Simulation summary

With DFT (r2SCAN), we obtain for a neutral Ge vacancy defect (site 2 of 4) in Ti₄Pt₃NiGe₄ (#160) (cell size N_atoms = 36) an average nearest-neighbor outward relaxation at the defect site of -0.008 Å and a greatest distance moved by any host atom of 0.054 Å.